Compound; Space group; Case; Theory; Remark; Result
the reaction Hf(NH2)I4* → Hf(HI)(NH)I3* on Hf/N-terminated HfN(100); -; -; rev-vdW-DF2; the program warned about an electronic state; "N–H distance in the transition state, breaking bond 2.39 angstrom; d_TS(I-H), forming bond 1.64 angstrom; rigid-slab imaginary frequency at the first-order saddle point, given as a positive number 263 1/cm; Bader charge on the adsorbate in the transition state (net) -1.06 e; ΔZPE‡ (forward) -0.20 eV"
a 4-atom Ni cluster on bare MgO(100); -; lowest form found, unreacted with the surface; PBEsol; the same calculation in r2SCAN+rVV10 missed its lab check; "binding energy per atom relative to isolated adatoms (positive = bound) 1.17 eV; single-atom removal energy, referenced to an isolated adatom on the surface 1.60 eV; excess energy per atom relative to the bulk metal 2.20 eV; per-atom atomization energy of the supported cluster, to free atoms and the bare surface 3.26 eV; E_2 + E_2 − E_N (adsorbed clusters, N the total number of atoms) 2.12 eV"
a-WO3 with 4.1 OH/nm² (W native oxide model); -; bis(ethylcyclopentadienyl)ruthenium adsorbed, supercell area 1.46 nm², p_gas = 10 Pa; transition-state theory on r2SCAN+rVV10; "not checked against measurements; one patch of a glass that a learned potential made"; log10(θ) at adsorption-desorption equilibrium for the intact molecule, 250 °C, reactions ignored -3.7
Pd2Si; P-62m; free-standing [0001] NW (diameter 0.79 nm), 12 atoms per unit cell, composition Pd8Si4, T = 300 K, transport along the wire axis; r²SCAN; "not checked against measurements; very sensitive to the Fermi level"; "ballistic conductance 2.83 G₀; G_ballistic/A 0.452 ×10¹⁵ S/m²; area-normalized ballistic conductance relative to bulk 0.964; conductivity relative to bulk at the same constant relaxation time 0.452"
transition state of the gas-phase oxidative addition Ir(MeCp) + NH3 → IrH(MeCp)(NH2); -; reaction path with 2S+1 = 1; ωB97X-D3(BJ); -; "magnitude of ν_imag 1272 1/cm; Hirshfeld charge of the first reactant fragment -0.06 e"
decomposition of surface-bound CH2CNHC to surface-bound CH2CNC and hydrogen adatom on Ru(0001); -; -; RPBE//rev-vdW-DF2; -; intrinsic activation energy of the surface step, from the adsorbed reactant 1.25 eV
the reaction Al(C2H5)3I* → Al(C2H5)2I* + C2H5* on Al/Sc-terminated Al3Sc(111); -; -; optB88-vdW//rev-vdW-DF2; "this method puts whole depositions too far uphill; an adsorbate has partly split"; ΔE of reaction with adsorbates at infinite separation -0.57 eV
gas-phase reaction CH3C(CH2)OH → CH2CCH2 + H2O; -; -; optB88-vdW//PBE0-D3(BJ); not checked against measurements; ΔH_rxn at 298 K 114.0 kJ/mol
gaseous Mg(OEt); -; name: ethoxomagnesium; PBE0-D3(BJ)//ωB97X-D3(BJ); not checked against measurements; "first vertical ionization energy 7.52 eV; adiabatic ionization energy (AIE) 7.36 eV; vertical electron affinity (VEA) 1.08 eV; adiabatic electron affinity E_ea 1.18 eV; vertical photodetachment energy of the anion 1.22 eV"
Si4O5N2 (amorphous); -; one Ne atom, most stable site in a single supercell, center 3.2 Å from the nearest unperturbed host atom, shortest guest–host distance d(Ne–O) = 3.20 Å, static; r2SCAN+rVV10; a learned potential made the glass; "Bader topological charge of Ne -0.02 e; maximum host-atom displacement 0.01 angstrom; deformation energy of the glass 0.00 eV"
Hf0.5Zr0.5O2:Ca (Pca2₁, 3.12% cation-site substitution, 1.56% of O sites vacant for charge balance); -; epitaxially strained to the (001) plane of the polar phase at +1% biaxial strain, in its own lowest-energy orientation, single Zr16Hf15CaO63 SQS; r²SCAN; not checked against measurements; "pseudocubic short-axis length 5.035 angstrom; intermediate pseudocubic lattice parameter 5.106 angstrom; max(a_pc, b_pc, c_pc) 5.322 angstrom"
3R-MoS2; R3m; Ge on Mo's site; DD-RSH-CAM; -; "maximum stable charge state 0.00 e; lowest thermodynamically stable charge state -2 e"
gaseous InMe3(NCMe); -; name: (acetonitrile)trimethylindium; binary-encounter-Bethe (BEB) theory on Hartree-Fock orbitals with an ωB97M-V threshold; not checked against measurements; "ionization rate constant K_iz for Maxwellian electrons at T_e = 2 eV 8.8e-16 m³/s; ionization rate constant K_iz for Maxwellian electrons at T_e = 3 eV 5.5e-15 m³/s; ionization rate constant K_iz for Maxwellian electrons at T_e = 5 eV 3e-14 m³/s; ionization rate constant K_iz for Maxwellian electrons at T_e = 10 eV 1.4e-13 m³/s"
clean Mo(110) surface; -; F atom (bonded to 3 Mo of the surface) of reacted HF (split into F (on Mo) and H (on Mo)), at a coverage of 0.89/nm²; r2SCAN on r2SCAN+rVV10 geometries; other products may be lower; "ground-state partial charge on F from Bader analysis -0.75 e; final-state Bader charge of F, including the core-hole charge -0.09 e; extra electrons in the adsorbate's Bader volumes with the core hole relative to the ground state (overestimate of charge transfer) 0.34"
an isolated pair of neutral Li and Mg atoms; -; lowest electronic state found, relative to the separate atoms; scalar-relativistic MP2; not checked against measurements; "E_int at R = 0.25 Å 587.4 eV; E_int at R = 0.3 Å 413.4 eV; E_int at R = 0.35 Å 309.6 eV; E_int at R = 0.4 Å 240.2 eV; E_int at R = 0.45 Å 186.1 eV; E_int at R = 0.5 Å 143.7 eV"
amorphous InGaZnO4 with a low mass density of 5.24 g cm⁻³; -; O atom (bonded to 1 In and 3 Zn at 2.05 to 2.09 Å), non-defective cell, melt-quench realization 4; r²SCAN; "such values missed their lab check; a learned potential made the glass; the sign means little, as η is near 1"; "¹⁷O quadrupolar coupling constant C_Q 2.86 MHz; EFG asymmetry parameter η 0.99"
C2H6 on the Al-terminated (001) surface of θ-phase CuAl2; -; -; r2SCAN+rVV10//rev-vdW-DF2; the same calculation in rev-vdW-DF2 missed its lab check on binding energies; "adsorption free energy in the harmonic approximation at 200 °C and 10 Pa 0.72 eV; adsorption free energy in the harmonic approximation at 300 °C and 10 Pa 0.90 eV; adsorption free energy in the harmonic approximation at 400 °C and 10 Pa 1.07 eV"
Ni5Al3; Cmmm; r2SCAN structure, axes c < a < b; HSE06 + Boltzmann transport with a constant mean free path; not checked against measurements; "transverse orbital magnetoresistance Δρ/ρ at Bλ = 100 T nm (averaged over three axes) 1.4 %; transverse orbital magnetoresistance Δρ/ρ at Bλ = 1000 T nm (averaged over three axes) 32 %; ordinary (orbital) longitudinal magnetoresistance averaged over three axes at a field–mean-free-path product of 100 T nm 0.67 %; ordinary (orbital) longitudinal magnetoresistance averaged over three axes at a field–mean-free-path product of 1000 T nm 18 %"
H interstitial near the interfaces of a Hf0.5Zr0.5O2/SiO2/Si(001) gate stack; -; 4.8 Å into the amorphous Hf0.5Zr0.5O2 from interface 2, the first interface of SiO2 with Hf0.5Zr0.5O2, bonded to 1 O at charge +1, bonded to 1 Hf + 2 Zr at charge -1, Fermi level at the VBM of Si, against H2 molecules; r²SCAN; "one site in one model; the H stays a proton, with its electrons on the stack's own atoms; not checked against measurements"; defect formation energy in charge state 0 1.50 eV
NH-covered Si-terminated Mo5Si3(110); -; 1.01 nm² surface supercell; rev-vdW-DF2; "not checked against measurements; the surface itself rearranges"; "adsorbate formation energy averaged over the layer, 11.9 nm⁻², with chemical potentials set by NH3(g) and H2(g) -0.32 eV; adsorbate formation energy averaged over the layer, 13.9 nm⁻², with chemical potentials set by NH3(g) and H2(g) -0.21 eV; adsorbate formation energy averaged over the layer, 16.9 nm⁻², with chemical potentials set by NH3(g) and H2(g) -0.07 eV"
Al in place of one Cu atom 4.1 Å below the Cu(111) surface; -; -; r2SCAN+rVV10 on rescaled rev-vdW-DF2 geometries; the same calculation in rev-vdW-DF2 missed its lab check on pure metals; ΔE_sub (Al from Al(s), Cu to Cu(s)) -0.72 eV
t-Hf0.75Zr0.25O2:Ga (P42/nmc) with 6.25% Ga on the cation sublattice and 1.56% charge-compensating V_O on the O sublattice; -; σ = 0, single SQS configuration, Hf23Zr7Ga2O63; r2SCAN+rVV10; "the tetragonal cell is distorted, and is tetragonal only on average; the cell is held, and may deform if free"; "Z*(Ga), mean 3.17 e; Z*(Hf), mean 5.23 e; Z*(Zr), mean 5.34 e; Z*(O), mean -2.60 e"
m-HfO2; -; Ba on the Hf site (BaHf), μ_tot(q = 0) = 0 μB, μ_tot(q = -1) = 1 μB; HISS; "one charge is never the lowest (negative U); this method missed its lab check"; "acceptor level (0/-1) above E_v 2.25 eV; acceptor level (0/-1) below E_c 4.33 eV"
β-Si3N4; -; O-C pair (O_i–C_N), charge 0, spin 1/2, on the N site with 3 Si at a mean 1.74 Å, about Cs symmetry, nucleus: O with 1 C at 1.37 Å, part of the defect and with the most spin; HSE06; -; spin-up minus spin-down p occupation in the atom's PAW sphere 0.556 electrons